First-principles data

PBEsol predicts that Cu2Ga2S3Se (space group P1) (C2 order with 50% unlike pairs) has a lattice constant a of 5.346 Å, a lattice constant b of 5.362 Å, a lattice constant c of 6.514 Å, a density of 4.816 g/cm³ and a mean distance to the nearest neighbour of 2.289 Å.

PBEsol predicts that intermetallic PdCu7In4 (space group P-3m1, trigonal) (-0.5% strain applied along the [11-20] axis) has a lattice constant a of 4.355 Å, a lattice constant c of 10.83 Å, a density of 9.474 g/cm³, a mean distance to the nearest neighbour of 2.612 Å, a shortest distance from Cu to its first shell of neighbours of 2.582 Å and a longest distance from Cu to its first shell of neighbours of 3.203 Å.

PBE predicts that Hf2S3O (space group P21, monoclinic) (under biaxial strain of -1.2% in the (001) plane) has a lattice constant a of 5.774 Å, a lattice constant b of 5.911 Å, a lattice constant c of 6.663 Å, a density of 6.882 g/cm³, a mean distance to the nearest neighbour of 2.293 Å and a shortest distance from O to its first shell of neighbours of 2.093 Å.

r²SCAN predicts that hafnium ruthenium nickel silicide (HfRu2NiSi4) (space group Pm, monoclinic) (+0.5% strain applied along the [001] axis) has a lattice constant a of 6.011 Å, a lattice constant b of 3.071 Å, a lattice constant c of 6.219 Å, a density of 7.983 g/cm³, a mean distance to the nearest neighbour of 2.357 Å and a shortest distance from Ru to its first shell of neighbours of 2.436 Å.

PBEsol predicts that zinc germanium nitride (ZnGeN2) (space group R3m, rhombohedral) (under biaxial strain of +1.6% in the (0001) plane) has a lattice constant a of 3.234 Å, a lattice constant c of 15.63 Å, a density of 5.842 g/cm³, a mean distance to the nearest neighbour of 1.885 Å, a shortest distance from N to its first shell of neighbours of 1.786 Å and a longest distance from N to its first shell of neighbours of 2.083 Å.

PBEsol predicts that intermetallic IrRh2Co3 (space group Cm, monoclinic) has a lattice constant a of 9.394 Å, a lattice constant b of 2.628 Å, a lattice constant c of 6.130 Å, a density of 13.05 g/cm³, a mean distance to the nearest neighbour of 2.524 Å and a β of the conventional cell of 104.9 °.

r²SCAN predicts that ordered Sn0.5Ge0.5C (space group Cm, monoclinic) (under biaxial strain of +0.5% in the (001) plane) has a lattice constant a of 5.911 Å, a lattice constant b of 10.23 Å, a lattice constant c of 5.554 Å, a density of 6.388 g/cm³, a mean distance to the nearest neighbour of 2.034 Å and a shortest distance from Ge to its first shell of neighbours of 1.966 Å.

r2SCAN+D3(BJ) gives HfPtSe2Te2 (space group P2/m, monoclinic) (pressurized to 2 GPa) a lattice constant a of 6.305 Å, a lattice constant b of 3.807 Å, a lattice constant c of 6.644 Å, a density of 8.681 g/cm³, a mean distance to the nearest neighbour of 2.624 Å and a shortest distance from Se to its first shell of neighbours of 2.560 Å.